According to HSE06, SnZnN2 (P3m1) has a calculated least direct gap of 2.05 eV, a calculated band gap with spin-orbit coupling of 1.77 eV, a density of 7.27 g/cm³ and an energy above competing phases of 172 meV/atom.
At the HSE06 level, CaCd4Te5 (I-4m2) shows a calculated least direct gap of 1.87 eV.